Calculated properties

Compound, Case, Method, Remark, Shortest edge of the pseudocubic cell [Å], Middle edge of the pseudocubic cell [Å], Longest edge of the pseudocubic cell [Å]
P21/c monoclinic phase of Hf0.5Zr0.5O2 with Ba dopants on 6.25% of cation sites and W co-dopants on 6.25%, "unstressed, disorder represented by a single Hf14Zr14Ba2W2O64 quasirandom cell", DFT-HSE06, not checked against measurements, 5.155, 5.216, 5.448
antipolar orthorhombic (Pbca) Hf0.5Zr0.5O2, "clamped to the polar phase's (101) plane at -1% biaxial strain, in its own lowest orientation, one quasi-random Hf16Zr16O64 cell", DFT-r2SCAN, not checked against measurements, 5.000, 5.072, 5.244
Ga-substituted polar orthorhombic ZrO2 with Ga on 6.25% of cation sites and 1.56% of the O sites vacant to compensate it, "lattice-matched to the polar phase's (111) plane under +1% biaxial strain, own minimum-energy orientation, cation disorder from a single Zr30Ga2O63 SQS", DFT (LDA), not checked against measurements, 5.020, 5.035, 5.223
antipolar orthorhombic Pbca ZrO2 with a neodymium cation fraction of 6.25% and a compensating oxygen-vacancy concentration of 1.56% of O sites, "lattice-matched to the polar phase's (111) plane under +2% biaxial strain, own minimum-energy orientation, cation disorder from a single Zr30Nd2O63 SQS", DFT (LDA), not checked against measurements, 5.060, 5.101, 5.264
antipolar orthorhombic (Pbca) ZrO2 with Se on 1.56% of the anion sites, "relaxed lattice, Zr32O63Se simulation cell", DFT (LDA), not checked against measurements, 5.010, 5.043, 5.233
antipolar orthorhombic (Pbca) HfO2 with Gd on 6.25% of the cation sites and compensating vacancies on 1.56% of the O sites, "clamped to the polar phase's (111) plane at +3% biaxial strain, in its own lowest orientation, one quasi-random Hf30Gd2O63 cell", DFT-r2SCAN, not checked against measurements, 5.131, 5.146, 5.300
"vacancy-compensated monoclinic P21/c HfO2 (12.5 cation% Y, 3.12% of O sites vacant) with the dopants in successively filled adjacent cation layers perpendicular to [010] of the polar phase", "relaxed lattice, Hf28Y4O62 simulation cell", DFT (LDA), -, 5.103, 5.160, 5.231
Eu-doped tetragonal (P42/nmc) Hf0.5Zr0.5O2 with Eu on 12.5% of cation sites and compensating vacancies on 3.12% of O sites, "unstressed, disorder represented by a single Hf14Zr14Eu4O62 quasirandom cell", DFT-HSE06, "not checked against measurements; the tetragonal cell is distorted, and is tetragonal only on average; nearer to cubic than to tetragonal", 5.132, 5.148, 5.148
"Ca-doped m-Hf0.75Zr0.25O2 (P21/c), 3.12 cat% Ca, with 1.56% compensating O vacancies", "unstressed, disorder represented by a single Hf23Zr8CaO63 quasirandom cell", DFT (LDA), not checked against measurements, 5.070, 5.154, 5.234
Li-doped tetragonal (P42/nmc) Hf0.5Zr0.5O2 with Li on 6.25% of cation sites and compensating vacancies on 4.69% of O sites, "unstressed, disorder represented by a single Hf15Zr15Li2O61 quasirandom cell", DFT-PBEsol, "not checked against measurements; the tetragonal cell is distorted, and is tetragonal only on average; nearer to cubic than to tetragonal", 5.080, 5.102, 5.120
"Pbca-type antipolar HfO2 with a cation-site Y fraction of 6.25% and a compensating O-site vacancy fraction of 1.56%, dopants filled successively into adjacent cation planes normal to the polar-phase c axis", "relaxed lattice, Hf30Y2O63 simulation cell", r²SCAN+rVV10, -, 5.009, 5.074, 5.230
antipolar orthorhombic (Pbca) Hf0.5Zr0.5O2 with Sc on 3.12% of the cation sites and F on 1.56% of the anion sites, "stress-free, one quasi-random Zr16Hf15ScO63F cell", DFT (LDA), not checked against measurements, 4.968, 5.019, 5.192
"O-deficient Mg-doped monoclinic Hf0.5Zr0.5O2 (P21/c), 3.12% of cations replaced by Mg, 1.56% of O sites vacant to balance the dopant and 1.56% more vacant and uncompensated", "unstressed, disorder represented by a single Zr16Hf15MgO62 quasirandom cell", r²SCAN+rVV10, not checked against measurements, 5.113, 5.194, 5.273
antipolar Pbca phase of ZrO2 with uncompensated oxygen vacancies at 1.56% of the oxygen sites, "epitaxially constrained to the polar phase's 0% biaxially strained (001) plane, in its own most stable orientation, Zr32O63 cell", DFT-PBEsol, not checked against measurements, 5.023, 5.051, 5.255
ZrO2:Sn (6.25 cat%) in the monoclinic P21/c phase, "lattice-matched to the polar phase's (001) plane under +2% biaxial strain, own minimum-energy orientation, cation disorder from a single Zr30Sn2O64 SQS", DFT-r2SCAN, not checked against measurements, 5.160, 5.169, 5.403
Gd-substituted polar orthorhombic Hf0.5Zr0.5O2 with Gd on 12.5% of cation sites and 3.12% of the O sites vacant to compensate it, "lattice-matched to the polar phase's (111) plane under 0% biaxial strain, own minimum-energy orientation, cation disorder from a single Hf14Zr14Gd4O62 SQS", DFT-r2SCAN, not checked against measurements, 5.107, 5.158, 5.278